First-principles data

Crystal, Symmetry, Case, Theory, Remark, Result
zinc dioxide, Pa-3, "Fe replacing Zn, Fe doping level: 25%", LDA, "doubtful: the moment doesn't fit the electron count, so bands are partly filled on this k-mesh", total magnetization of the cell 1.804 μB; max. atomic spin moment ms 1.133 μB
CaZnSn, F-43m, "Cd replacing Sn, 1 out of 8", r²SCAN, -, density of electronic states g(E) within roughly 0.4 eV on either side of the Fermi level 0.219 states/eV per atom
Hf2PtAu, -, "(001)-oriented slab, ca. 13 Å thick, in the ordered crystal's own setting", GGA-PBEsol, -, electron work function 3.28 eV
hexagonal FeGe, P6/mmm, "(10-11) surface, 4.8 Å film", PBEsol+SOC, -, density of electronic states g(E) within roughly 0.2 eV on either side of the Fermi level 0.649 states/eV per atom; max. atomic spin moment ms 1.931 μB; largest magnitude of the atomic orbital moment μL 0.056 μB
Zn2GeTe4, I-42m, -, WC, -, conduction-band effective mass 0.54 m0
MnPtSeS3, Pm, -, r²SCAN, not the ground state; doubtful: it includes the strain energy of another functional's geometry, "E_mix (ref. MnPtSe4 and MnPtS4, both P2/m) 2.861 meV atom⁻¹"
Au2CuIn2Sn, P-4m2, "Pt replacing Cu, 1 out of 4", GGA-PBEsol, -, ΔE_sub -0.28 eV
ScGeTe3, P21/m, "atomically thin sheet, 2-layer", r2SCAN+rVV10, -, nearest-neighbor distance averaged over all atoms 2.781 Å; separation of the outermost nuclei along the surface normal 17.31 Å; average spacing between adjacent layers 10.32 Å
Zr2TaTe6, C2/m, "atomically thin sheet, 2-layer", MS1, -, calculated bandgap energy 0.00 eV
Ba2MgAu6Al, R-3m, "Eu substituting for Ba, 1 in 6", MACE-MPA-0 (machine-learned potential), -, ΔE_sub 0.45 eV
Ti4GeC2Bi, P-6m2, "(11-20) surface, 7.9 Å film", PET-OMat-S (machine-learned potential), -, surface energy per unit area 1.64 J m-2
V3Cr, C2/m, -, HSE, doubtful: this method may have relaxed the cell to another structure than the given one, density of electronic states g(E) within roughly 0.4 eV on either side of the Fermi level 0.711 states/eV per atom